Calculated properties

compound; symmetry; case; theory; remark; result
cobalt disilicide; Fm-3m, cubic; vanadium diffusing interstitially; r²SCAN; -; "QTAIM charge of V in the ground-state configuration 0.98 e; magnetic moment of the vanadium atom in the minimum-energy configuration 0 μ_B; relaxation volume in the lowest-energy state 8.5 Å3; minimum V-Si distance in the ground state 2.44 angstrom; minimum V-Co distance in the ground state 2.62 angstrom"
rhodium monosilicide; Pnma, orthorhombic; vanadium diffusing interstitially, lattice parameters b < a < c; r²SCAN; -; "Bader charge on V at the saddle point 1.09 e; m_V at the TS 1.60 μ_B; defect relaxation volume in the saddle-point configuration 18.3 Å3; minimum V-Rh distance at the transition state 2.37 angstrom; minimum V-Si distance at the transition state 2.38 angstrom"
V substituting for Ta in amorphous Ru37Ta37N26; -; mean across local environments, one per site; r²SCAN; a learned potential made the glass; "net Bader charge of V 1.36 e; atomic volume of V from Bader analysis 9.8 Å3; V magnetic moment 0.6 μ_B; shortest interatomic distance from V 1.98 angstrom"